First-principles data

Ni3S (C2/m) was studied in DFT (r2SCAN), where its calculated bandgap equals 0.00 eV.
AgSeCl (C2/m) was studied in hybrid DFT (HSE06), where its calculated bandgap equals 0.00 eV.
Rb5RuO4 (P4/nmm) was studied in r2SCAN+rVV10, where its calculated bandgap equals 0.00 eV.
rhombohedral CsWCl₆ (No. 148) was studied in hybrid DFT (HSE06), where its calculated bandgap equals 1.44 eV.
PbUV2O9 (P21/c) was studied in hybrid DFT (HSE06), where its calculated bandgap equals 3.95 eV.
Within DFT (r2SCAN), rhombohedral Ca₃Mg₂Al₇ (No. 166) is found to have a calculated bandgap of 0.00 eV.
Within hybrid DFT (HSE06), triclinic C₃₀H₂₈F₄N₁₂O₆ (No. 2) is found to have a calculated bandgap of 3.93 eV.
rhombohedral LaAg₈Se₆ (No. 148) was studied in DFT (r2SCAN), where its calculated bandgap equals 0.00 eV.
Within DFT (r2SCAN), cubic ScMgRh₄ (No. 216) is found to have a calculated bandgap of 0.00 eV.
rhombohedral RbPd₂S₃ (No. 166) was studied in hybrid DFT (HSE06), where its calculated bandgap equals 1.85 eV.
Within DFT (r2SCAN), orthorhombic La₂Ir (No. 62) is found to have a calculated bandgap of 0.00 eV.
Within hybrid DFT (HSE06), orthorhombic Ba₄Y₂Cu₆O₁₃ (No. 69) is found to have a calculated bandgap of 2.34 eV.
Within GW (G0W0 from HSE06), rhombohedral CdIn₄As₄S (No. 160) is found to have a calculated bandgap of 0.59 eV.
Within hybrid DFT (HSE06), cubic VMnFe₆ (No. 200) is found to have a calculated bandgap of 0.00 eV.
Within hybrid DFT (HSE06), triclinic Sr₂AgIrO₆ (No. 2) is found to have a calculated bandgap of 1.40 eV.
Within DFT (r2SCAN), monoclinic Ca₄Pd₄Si₃ (No. 15) is found to have a calculated bandgap of 0.00 eV.
SrAu4Si2 (Cmmm) was studied in DFT (r2SCAN), where its calculated bandgap equals 0.00 eV.
trigonal CaYNi₂P₂ (No. 164) was studied in DFT (r2SCAN), where its calculated bandgap equals 0.00 eV.
Within hybrid DFT (HSE06), Ti2CoRhAs2 (Pm) is found to have a calculated bandgap of 1.31 eV.
Within hybrid DFT (HSE06), monoclinic MnAlO(PO₄) (No. 14) is found to have a calculated bandgap of 4.85 eV.
Within hybrid DFT (HSE06), PdSiP (C2/m) is found to have a calculated bandgap of 0.00 eV.
monoclinic Na₂SnH₂F₈ (No. 12) was studied in DFT (r2SCAN), where its calculated bandgap equals 6.32 eV.
Within hybrid DFT (HSE06), rhombohedral TbBiNi₂O₆ (No. 146) (remark: 4f levels left out) is found to have a calculated bandgap of 2.17 eV.
Within r2SCAN+rVV10, monoclinic BiInTeS₂ (No. 11) is found to have a calculated bandgap of 1.27 eV.